First-principles data

| Crystal | Space group | Functional | Shear modulus [GPa] | Young's modulus [GPa] |
|---|---|---|---|---|
| Li2MgSnS4 | Pmn21 | r2SCAN meta-GGA | 17 | 45 |
| K$_2$ZrO$_3$ | Pnma, No. 62 | r2SCAN meta-GGA | 25 | 64 |
| alpha-BeSO$_4$ | - | r2SCAN meta-GGA | 37 | 83 |
| CuPdO2 | Pmna | r2SCAN meta-GGA | 41 | 115 |
| Zr$_5$Ru$_{19}$P$_{12}$ | P$\bar{6}$2m, No. 189 | r2SCAN meta-GGA | 94 | 250 |
| Mg$_{15}$Hf$_{48}$FeN$_{16}$ | Fmm2, No. 42 | r2SCAN meta-GGA | 79 | 196 |
| Zn$_2$Ge$_2$AsP$_3$ | C2, No. 5 | r2SCAN meta-GGA | 52 | 129 |
| KGdMo$_2$O$_8$ | P$\bar{1}$, No. 2 | r2SCAN+U | 28 | 70 |